First-principles data

compound	system	functional	remark	mean initial-state O 1s binding-energy shift (relative to the same atoms without the defect) [eV]
low-density amorphous InGaZnO₄ (5.53 g/cm³)	11 O atoms (those within 4 Å of the defect) at an O vacancy holding one H (charge -1; as H on metal; the missing O was bonded to 1 Ga and 2 Zn; nearest metals Zn at 1.8 Å, Zn at 2.5 Å, Ga at 2.7 Å, Zn at 3.4 Å and Ga at 3.8 Å)	r2SCAN	not checked against measurements; a learned potential made the glass; metals trap two of the electrons, and in HSE06 such forms are almost never as stable as charge +1; without the cell's charged background, about 0.2 eV higher per unit of positive charge	-0.06